{"formula": "monoclinic zirconium oxide", "sg": "P21/c, #14", "case": "Ir_Zr, charge +3, spin 2, about C1 symmetry, nucleus: Ir with 6 O at 1.86 to 2.00 Å, part of the defect and with the most spin", "xc": "hybrid DFT (HSE06)", "remark": "transition-metal guests' couplings missed their lab check; much of the isotropic part may be the PAW potential's error; the PAW potential made test molecules' isotropic parts too large; the orbital term is left out, and may be large; the isotropic part lacks core polarization; in a test radical the isotropic part was over 25% off the all-electron value", "smallest-magnitude principal component of the Ir-193 HFC tensor [MHz]": -54.5, "¹⁹³Ir A-tensor principal component (middle by magnitude) [MHz]": -56.1, "largest-magnitude principal value of the ¹⁹³Ir hyperfine tensor [MHz]": -56.6}